DFT results

Compound & Space group & Theory & Result \\
\hline
Tl2AsHS4 & P1 & r2SCAN+rVV10 & number of 6s electrons per thallium atom in filled states 1.9; DOS-weighted average of E − E_VBM over occupied Tl 6s states -4.07 eV; number of 6p electrons per thallium atom in filled states 0.9; number of 4s electrons per arsenic atom in filled states 1.4; DOS-weighted average of E − E_VBM over occupied As 4s states -12.94 eV; number of 4p electrons per arsenic atom in filled states 2.8 \\
cubic CrMnRhGa & F-43m & DFT (r2SCAN) & number of 4s electrons per gallium atom in filled states 1.2; DOS-weighted average of E − E_F over occupied Ga 4s states -7.35 eV; number of 4p electrons per gallium atom in filled states 2.6; DOS-weighted average of E − E_F over occupied Ga 4p states -3.63 eV \\
Hf6ZnGa2 & P-62m & DFT (r2SCAN) & number of 4p electrons per gallium atom in filled states 2.5; DOS-weighted average of E − E_F over occupied Ga 4p states -2.38 eV \\
tetragonal Hf2CrAl & P4/mmm & DFT (r2SCAN) & number of 5d electrons per hafnium atom in filled states 3.1; DOS-weighted average of E − E_F over occupied Hf 5d states -2.04 eV; number of 3d electrons per chromium atom in filled states 5.2; DOS-weighted average of E − E_F over occupied Cr 3d states -1.36 eV; number of 3p electrons per aluminum atom in filled states 2.4; DOS-weighted average of E − E_F over occupied Al 3p states -2.77 eV \\
rhombohedral Rb2LaAtO6 & R-3m & DFT (r2SCAN) & number of 4p electrons per rubidium atom in filled states 6.0; DOS-weighted average of E − E_VBM over occupied Rb 4p states -9.26 eV; number of 5d electrons per lanthanum atom in filled states 1.2; DOS-weighted average of E − E_VBM over occupied La 5d states -2.63 eV; number of 4f electrons per lanthanum atom in filled states 0.2; DOS-weighted average of E − E_VBM over occupied La 4f states -1.62 eV \\
trigonal Ti3TaGa2C2 & P3m1 & DFT (r2SCAN) & number of 4p electrons per gallium atom in filled states 2.3; DOS-weighted average of E − E_F over occupied Ga 4p states -2.68 eV; number of 2p electrons per carbon atom in filled states 3.3; DOS-weighted average of E − E_F over occupied C 2p states -3.80 eV \\
C2H3KS3 & P21/c & r2SCAN+rVV10 & number of 3p electrons per potassium atom in filled states 6.0; DOS-weighted average of E − E_VBM over occupied K 3p states -12.65 eV; number of 2p electrons per carbon atom in filled states 3.3; number of 1s electrons per hydrogen atom in filled states 0.7; DOS-weighted average of E − E_VBM over occupied H 1s states -6.07 eV; number of 3p electrons per sulfur atom in filled states 4.4 \\
orthorhombic Ce3NiSi3 & Imm2 & DFT (r2SCAN) & number of 3p electrons per silicon atom in filled states 2.8; DOS-weighted average of E − E_F over occupied Si 3p states -2.58 eV \\